Simulation summary

Crystal; Functional; Remark; Barrier height from the separately adsorbed reactants [eV]
the reaction CH2ICHO* + O* → CH2ICO* + OH* on Ru(0001); r2SCAN+rVV10//rev-vdW-DF2; "the same calculation in rev-vdW-DF2 missed its lab check; only an estimate, as no saddle converged; a reactant or product has no intact minimum"; 1.06
Al(CH3)3(a) + MoO2Cl2(a) → Al(CH3)3Cl(a) + MoO2Cl(a) on a Mo(110) surface; RPBE//rev-vdW-DF2; only an estimate, as no saddle converged; 0.97
surface reaction CH2CHC(ads) + O(ads) → CHCHC(ads) + OH(ads) on Ir(111); r2SCAN+rVV10//rev-vdW-DF2; the same calculation in rev-vdW-DF2 missed its lab check; 1.47
reaction of adsorbed BF with adsorbed H to form adsorbed HF and adsorbed B on rhodium (211); rev-vdW-DF2; this method missed its lab check; 1.87